First-principles data

1. amorphous 3:1:1 indium-gallium-zinc oxide, In atom (bonded to 5 O at 2.10 to 2.25 Å), defect-free quenched configuration #2: HSE06 on r2SCAN geometries (remark: such values missed their lab check, which had only other elements; a learned potential made the glass) ¹¹⁵In NMR quadrupolar coupling parameter C_Q -182 MHz
2. reaction Ir(acac) + CH₃CH₂I → Ir(C₂H₅)(acac)I in the gas phase, acac: acetylacetonate: r2SCAN-D4//ωB97X-D3(BJ) (remark: the same calculation in ωB97M-V missed its lab check on transition metals' reaction enthalpies) molar reaction enthalpy ΔrH at T = 298 K -361.9 kJ/mol
3. perovskite-phase SrHfO₃, monodomain (001) epilayer at 0 K, +1% equibiaxial strain, Pnma, pseudocubic a ≤ b, fixed-strain boundary conditions: LDA (remark: not checked against measurements) avg. static dielectric constant κ 29.6, static k value in the film thickness direction 27.6, static k-value in the a direction 30.6, static dielectric constant along b 30.6, static εr along c 27.6
4. Ta-substituted 2H-MoS₂ (P63/mmc, 2% of Mo replaced, N_Ta = 3.7×10²⁰ cm⁻³), layered bulk, neutral dopants in a periodic supercell, undoped r2SCAN+rVV10 lattice parameters, without SOC: TASK on r2SCAN+rVV10 geometries (remark: not checked against measurements) Fermi level position below the valence band maximum 0.231 eV, energy difference between the conduction band edge and the Fermi level (Ec − EF) 1.425 eV
5. diamond cubic Si, complex of F at an interstitial site and substitutional Au, charge -1, spin 1/2, about Cs symmetry, nucleus: Si with 3 Si at 2.31 to 2.33 Å and 1 Au at 2.34 Å, 4.03 Å from the atom with the most spin, mean of 2 alike: r2SCAN on HSE06 geometries (remark: sensitive to the k-mesh; the isotropic part lacks core polarization) ²⁹Si isotropic hyperfine coupling constant -4.79 MHz, ²⁹Si anisotropic hyperfine parameter b (with A∥ = a + 2b) -5.96 MHz
6. amorphous 1:3:6 indium-gallium-zinc oxide, O atom (bonded to 1 Ga and 3 Zn; 3.60 Å from the defect) at interstitial H (charge +1; as a hydroxyl; nearest metals Zn at 2.4 Å, Zn at 2.5 Å, Zn at 2.7 Å, Ga at 2.9 Å and In at 2.9 Å): LAK on r2SCAN geometries (remark: such values missed their lab check; a learned potential made the glass) NQCC C_Q for ¹⁷O 1.89 MHz
7. amorphous InGaZnO4, In atom (with a share of the trapped electrons; neighbours O at 2.13, 2.16 and 2.18 Å; nearest metal In at 2.80 Å; 3.43 Å from the defect) at interstitial H (charge -1; as a hydroxyl; nearest metals Zn at 2.2 Å, Ga at 2.4 Å, Ga at 2.6 Å, In at 2.7 Å and Ga at 3.1 Å): HSE06 ΔSCF on r2SCAN geometries (remark: not checked against measurements; a learned potential made the glass; the structure isn't a minimum in HSE06; metals trap two of the electrons, and in HSE06 such forms are almost never as stable as charge +1; includes a lasting rearrangement of the glass; without the cell's charged background, about 0.2 eV higher per unit of positive charge) core-electron binding energy shift ΔCEBE of In 3d from the In mean in the defect-free film 0.05 eV
8. amorphous SiO₂ surface with an OH density of 4.1 nm⁻², reaction Ru(tmm)(CO)3 → Ru(tmm)(CO)2* + CO (Ru(tmm)(CO)3 = tricarbonyl(trimethylenemethane)ruthenium) at a full inhibitor layer of pivalic acid (bound by tBuCOOH + OH* → C5H9O2* + H2O; 2.8 per nm²), simulation cell cross-section 1.45 nm²: optB88-vdW//r2SCAN+rVV10 (remark: not checked against measurements; one patch of a glass that a learned potential made; the slab has a lower form) transition-state energy relative to the separated reactants 1.67 eV, activation barrier relative to the adsorbed state 2.55 eV, ΔETS, inhibited minus uninhibited surface, each at its best site 0.96 eV, ΔE, separated reactants → adsorbed products 1.46 eV, ΔE, separated reactants → separated products 1.43 eV
9. amorphous In-Ga-Zn oxide (In:Ga:Zn = 1:4:1), In atom (neighbours O at 2.00, 2.03, 2.08, 2.36 and 2.45 Å; nearest metal Ga at 3.01 Å; 4.17 Å from the defect) at interstitial H (charge 0; as H on metal; nearest metals Zn at 1.7 Å, Zn at 1.8 Å, Ga at 2.9 Å, Ga at 3.0 Å and In at 3.1 Å): HSE06 on r2SCAN geometries (remark: a learned potential made the glass; the structure isn't a minimum in HSE06; this method's Ga and In couplings were 30 to 70% too small in two measured radicals; the isotropic part lacks core polarization; this form is never the stable one in HSE06) a_iso(¹¹⁵In) -19.7 MHz, ¹¹⁵In hyperfine coupling tensor principal component (smallest in magnitude) -17.7 MHz, ¹¹⁵In A-tensor principal value (middle by absolute value) -20.4 MHz, A_max(¹¹⁵In) (hyperfine principal value of largest magnitude) -20.9 MHz
10. pseudomorphic Al on Mo(110): RPBE (remark: the same calculation in r2SCAN+rVV10 missed its lab check on wetting; a layer relaxed to another structure in this method) differential formation energy per atom of monolayer 3 (reference: unstrained bulk metal) 0.05 eV
11. Rh2Sb [Pnma], r2SCAN structure, axes b < a < c: HSE06 + Boltzmann transport with a constant mean free path (remark: not checked against measurements) Δρ⊥/ρ0 (orbital, averaged over three axes, Bλ = 100 T·nm) 2.0 %, Δρ⊥/ρ0 (orbital, averaged over three axes, Bλ = 1000 T·nm) 62 %, longitudinal orbital MR (three-axis average, field × mean free path = 100 T nm) 0.79 %, longitudinal orbital MR (three-axis average, field × mean free path = 1000 T nm) 15 %
12. pair of neutral F and Sn atoms in vacuum, lowest-lying state found, classical elastic scattering, repulsive part of the interaction, vs. relative kinetic energy: scalar-relativistic PBE0 (remark: not checked against measurements) cross section for momentum transfer at an energy of 100 eV 3.23 Å², cross section for momentum transfer at an energy of 300 eV 1.92 Å², cross section for momentum transfer at an energy of 1000 eV 0.946 Å², cross section for momentum transfer at an energy of 3000 eV 0.439 Å²
13. the reaction RhCl(PF3)2* + AlH3* → Rh(PF3)2* + AlH3Cl* on Al/Rh-terminated RhAl(110): r2SCAN+rVV10//rev-vdW-DF2 (remark: this method puts whole depositions too far uphill) reaction energy with each species adsorbed separately -1.06 eV
14. unimolecular decomposition SiF₃I⁻ → I⁻ + SiF₃ in vacuum: ωB97M-V//ωB97X-D3(BJ) (remark: not checked against measurements) dissociation energy (T = 0 K) 1.19 eV
15. one Li atom on defect-free freestanding single-layer 1H-MoS₂, in its adsorbed configuration: r2SCAN+rVV10 QB(Li) 0.91 e, shortest Li-S distance 2.39 Å, shortest Li-Mo distance 3.04 Å
16. AlN(0001), with three F for every four top Al atoms: HSE06//r2SCAN+rVV10 (remark: the slab has an unscreened polarization field; a thin slab's edges, which may be those of its other face) valence band edge energy on the absolute vacuum scale -9.03 eV
17. the gas-phase dissociative electron attachment e⁻ + AlMeEt → AlEt + CH3⁻: ωB97M-V//ωB97X-D3(BJ) (remark: not checked against measurements) reaction threshold energy from thermochemistry at 0 K 1.76 eV
18. polar Pca2₁ ZrO₂ containing Ca on 3.12% of cation sites together with compensating O-site vacancies on 1.56% of O sites, fully relaxed Zr₃₁CaO₆₃ supercell, one special quasi-random structure: r2SCAN+rVV10 (remark: not checked against measurements) bulk modulus K (VRH) 207 GPa, Hill average of the shear modulus, μH 102 GPa
19. bcc Mo(110) / Al2Mo-terminated R-3c Al5Mo(0001) junction, lowest layer listed first, 15 and 5 surface cells matched, strain within 2.7%, close-packed rows parallel: r2SCAN (remark: this method missed its lab check; an idealized interface) work of adhesion of Al₅Mo on Mo 4.36 J m⁻²
20. monoclinic HfO2 [P21/c], N on O's site next to interstitial H, in its lowest form at each charge: r2SCAN (remark: not checked against measurements) lowest eigenvalue of the elastic dipole tensor in charge state +2, with the Fermi level at the VBM (positive for lattice expansion) -0.3 eV, intermediate principal value of the force dipole tensor (elastic dipole, positive for dilation of the crystal) in the +2 charge state, EF at the valence band top 5.5 eV, P1 in the +2 charge state for EF = Ev (elastic dipole principal values ordered P1 ≥ P2 ≥ P3, positive for dilatation of the crystal) 9.6 eV
21. β-Si3N4 [P63/m], C on N's site next to P on Si's site, charge -1, spin 1/2, on the N site with 3 Si at a mean 1.74 Å, about Cs symmetry, nucleus: Si with 4 N at 1.74 to 1.77 Å, 3.02 Å from the atom with the most spin: HSE06 (remark: this charge is never the stable one; the isotropic part lacks core polarization) ²⁹Si isotropic hyperfine coupling constant -29.9 MHz, ²⁹Si anisotropic hyperfine parameter b (with A∥ = a + 2b) -1.31 MHz
22. gaseous HfCp(OMe)3⁺, doublet, cation of: (cyclopentadienyl)trimethoxohafnium: ωB97X-D3(BJ) smallest angle subtended at hafnium by two bonded oxygen atoms 108 deg, ∠(O–Hf–O)_max 111 deg
23. the aqueous equilibrium [Si(C2HO4)(OH)3(H2O)] + C2H2O4 ⇌ [Si(C2O4)2(H2O)2] + 2 H2O, ligand, in any protonation state: oxalate: r2SCAN-D4/SMD//B3LYP-D4 with no outer waters (remark: not checked against measurements, and ωB97M-V/SMD's mean absolute error on binding constants is 8.1 log units) decadic logarithm of Keq at 25 °C -0.3
24. Sn-doped SiGe (F-43m, 2.2×10²⁰ cm⁻³, 0.926% of Si sites substituted), atomically ordered alloy, neutral dopants on a regular lattice, r2SCAN cell of the dopant-free crystal, SOC off: TASK on r2SCAN geometries (remark: not checked against measurements) VBM energy of the doped crystal relative to the pristine VBM, after alignment at the host cores 0.010 eV, retained spectral weight at the valence band maximum (VBM) 99 %, Sn contribution to the valence band maximum 0.9 %, CBM shift upon doping, with host-core alignment 0.000 eV, CBM spectral weight 100 %, Sn share of the CB edge 0.6 %
25. HfO₄Zr [Pc], Pd at an interstitial site, chemically ordered alloy, most stable configuration on the diffusion path: PBEsol (remark: a rival form or path lies close; not checked against measurements) lowest eigenvalue of the elastic dipole tensor in charge state +2, with the Fermi level at the VBM (positive for lattice expansion) 15.5 eV, intermediate principal value of the force dipole tensor (elastic dipole, positive for dilation of the crystal) in the +2 charge state, EF at the valence band top 18.5 eV, P1 in the +2 charge state for EF = Ev (elastic dipole principal values ordered P1 ≥ P2 ≥ P3, positive for dilatation of the crystal) 31.6 eV
26. AlN₂Ti [I4₁/amd], Si at an interstitial site, alloy with ordered site occupancies: PBEsol on r2SCAN geometries (remark: not checked against measurements; a lower, disordered structure isn't counted) Si defect formation energy (reference: elemental bulk Si) 8.89 eV
27. pair of neutral Ar and Sb atoms in vacuum, lowest-energy state found, zero impact parameter, as a function of c.m. collision energy: scalar-relativistic LDA (remark: not checked against measurements) turning-point distance for a collision energy of 1000 eV 0.594 Å, turning-point distance for a collision energy of 3000 eV 0.4005 Å
28. AsGa [F4̄3m], Ca replacing Ga at the coherent twin interface with (111) twin plane, polar rotation twin boundary, defect charge -1, with respect to the same defect in the bulk on the lower-energy side: HSE06 on r2SCAN geometries (VASP) (remark: not checked against measurements; uncertain by about 0.005 eV from the potential step across the fault) relative defect energy ΔE at a hexagonal (h) site 1.2 Å from the fault mid-plane towards the anion-polar face -0.066 eV, segregation energy in a cubic-stacked layer 2.0 Å from the fault centre towards the cation face -0.100 eV
29. an extra Cu atom in amorphous Ti37Al27C36, relaxed from the largest voids, mean over sites: RPBE on r2SCAN geometries (remark: not checked against measurements; a learned potential made the glass) formation energy in the Cu-rich limit (bulk Cu reference) -0.06 eV
30. polar tetragonal (P4mm) PbTiO₃(001) slab between the (001) faces of two short-circuited platinum electrodes, 17 cation planes thick, ending in TiO2, fcc Pt strained to fit the film, abrupt single-domain model, with Hf in place of all the outermost cations at its top interface, polarized toward the top interface, at the interface that the polarization points away from: r2SCAN+rVV10 (remark: not checked against measurements) number of contacts from film O to electrode Pt, normalized by interface area 13.3 per nm², shortest distance from a film oxygen atom to an electrode platinum atom 2.05 Å, mean separation of film O and electrode Pt atoms in contact across the interface 2.05 Å, number of contacts from film Ti to electrode Pt, normalized by interface area 26.6 per nm², shortest distance from a film titanium atom to an electrode platinum atom 3.07 Å, mean separation of film Ti and electrode Pt atoms in contact across the interface 3.07 Å
31. gas-phase dissociative ionization e⁻ + Ti(OiPr)2 → Ti(OiPr)⁺ + OiPr + 2 e⁻: B2GP-PLYP-D3(BJ)//ωB97X-D3(BJ) (remark: not checked against measurements) reaction threshold energy from thermochemistry at 0 K 11.04 eV
32. gaseous PtBr2(CO), name: dibromo(carbonyl)platinum: ωB97X-D3(BJ) vibrational zero-point energy 0.276 eV, minimum harmonic frequency ω_min 44 cm-1, highest harmonic vibrational frequency 2241 cm-1